- CuAsF5 [C2/c, #15], chlorine substitutional on fluorine (next to 1 As), substituted fraction x = 1/20: DFT-LDA (remark: not the ground state) total spin magnetic moment of the cell 0.000 Bohr magnetons, largest on-site spin moment 0.000 Bohr magnetons
- NbMnRh6 [P4/mmm, #123], neutral rhodium on the manganese site, 32-atom simulation cell, with respect to the elemental phases: DFT (PBEsol) defect formation energy 0.71 eV